Crystal & Space group & System & Theory & Remark & Result \\
\hline
Rb$_{2}$H$_{2}$Te (010) & C2/c, #15 & 11.8 Å slab & DFT-HSE06 & - & calculated smallest direct gap 2.904 eV \\
CaLaSe$_{2}$ & P4/mmm, #123 & potassium-for-lanthanum substitution, 25% K-doped & DFT-HSE06 & - & density of states within about 0.4 eV of the Fermi level 0.239 states/eV per atom \\
WMo5N3 & P3m1 & neutral Mo vacancy (site 1 of 5), 36-atom cell, from the pure elements & DFT-r2SCAN & - & formation energy 2.16 eV \\
Rh15Ir2Pt19 & Cm & middle pair & PET-OMat-S (machine-learned potential) & - & interaction energy of the pair (negative for attraction) -0.003 eV \\
BeTl$_{2}$GeTe$_{4}$ (001) & I$\bar{4}$2m, #121 & 13.1 Å slab & DFT-PBEsol & doubtful: the gap is so narrow that the bands may be crossed or inverted & calculated smallest direct gap 0.130 eV \\
TiTa$_{2}$NbC$_{4}$ & P4/mmm, #123 & neutral tantalum on the niobium site, 32-atom host supercell & HSE03 & - & density of states within about 0.4 eV of the Fermi level 0.272 states/eV per atom \\
RhPd4 & C2/m & - & SevenNet-0 (machine-learned potential) & - & volume 15.2 Å³/atom \\
Y4Bi3 & I-43d & neutral Bi-on-Y antisite, 28-atom cell, Y-rich & TM & doubtful: it includes the strain energy of another functional's geometry & formation energy 3.44 eV \\
Ir$_{8}$Al$_{7}$Co & Cmmm, #65 & middle pair & DFT-PBEsol & - & density of states within about 0.4 eV of the Fermi level 0.388 states/eV per atom; spin polarisation near the Fermi level -40.84 %; net spin moment of the cell 4.772 μB; largest spin moment on one atom 1.688 μB \\
ZrPd$_{6}$In & P4/mmm, #123 & niobium-for-zirconium substitution, 1 in every 4 substituted & MACE-MPA-0 (machine-learned potential) & - & substitution energy 1.46 eV \\
Mg$_{2}$YPd$_{5}$ & I4/mmm, #139 & indium-for-magnesium substitution, 1 in every 8 substituted & optB88-vdW & - & density of states within about 0.4 eV of the Fermi level 0.341 states/eV per atom \\
In3Al3P4Sb2 & P1 & neutral P vacancy (site 3 of 4), 48-atom cell, from the pure elements & DFT-PBEsol & doubtful & formation energy 2.68 eV \\
copper(II) tetracyanoborate (CuB2C8N8) & - & neutral carbon vacancy (site 1 of 3) in a sheet, 19-site supercell & HISS & - & calculated widest gap near the Fermi level 5.415 eV; calculated gap between filled and empty levels 5.415 eV; net spin moment of the cell 3 μB; largest spin moment on one atom 1.175 μB \\
Fe$_{6}$CoSi & P4/mmm, #123 & neutral cobalt vacancy defect, 32-atom host supercell & DFT (LDA) & - & density of states within about 0.4 eV of the Fermi level 0.988 states/eV per atom; spin polarisation near the Fermi level -17.02 %; net spin moment of the cell 56.57 μB; largest spin moment on one atom 2.332 μB \\
Ba$_{3}$Sc$_{2}$TaO$_{9}$ & P$\bar{3}$m1, #164 & - & DFT (LDA) & - & density of states within about 0.4 eV of the Fermi level 0.563 states/eV per atom \\
8H-silicon carbide & - & selenium-for-carbon substitution (site 4 of 4), 12.5% Se-doped & DFT-HSE06 & - & calculated gap between filled and empty levels 0.000 eV \\
Ni3CuAl2 & Cmmm & (100) surface, 3.5 Å film & DFT-r2SCAN & - & work function 4.51 eV \\
ScZrTe (101) & P4/nmm, #129 & 10.9 Å slab & DFT-r2SCAN & - & work function 3.16 eV \\
Ru$_{2}$CoCu & P$\bar{6}$m2, #187 & neutral ruthenium on the copper site, 36-atom host supercell & DFT-r2SCAN & doubtful & net spin moment of the cell 14.3 μB \\
Ag$_{12}$In$_{3}$Au & Fmm2, #42 & - & DFT-HSE06 & doubtful: it includes the strain energy of another functional's geometry & formation energy -0.07 eV/atom \\
Ni$_{3}$Pb & Pm$\bar{3}$m, #221 & - & DFT-PBEsol & - & volume 13.2 Å³/atom \\
Cu$_{2}$Sn$_{2}$P$_{3}$Sb & C2, #5 & - & PET-OMat-S (machine-learned potential) & - & formation energy 0.00 eV/atom \\
Co$_{2}$Ag$_{2}$Cu (11$\bar{2}$0) & R3m, #160 & 5.3 Å slab & DFT-r2SCAN & - & work function 4.21 eV \\
PtNi2Si3 & R3m & (11-20) surface, 5.6 Å film & DFT-PBEsol & doubtful: the cells may differ in a second way, such as a distortion that only some of them made, so their differences needn't come from the stated change & work function 4.95 eV \\